* Zn_Al at the 180° domain wall parallel to (10-10) in hexagonal wurtzite AlN, IDB* (zigzag) domain wall, total defect charge q = -1, one per 185 Å² of wall area, no bowing or kinks during wall motion: LDA on r²SCAN+rVV10 geometries (remark: not checked against measurements; uncorrected for its images' field, which can attract the wall) barrier for the wall to step through the defect (easier direction) 5.405 eV, barrier for the wall to step through the defect (harder direction) 5.620 eV, highest overall climb for the wall to pass the defect (easier direction) 5.874 eV, highest overall climb for the wall to pass the defect (harder direction) 5.895 eV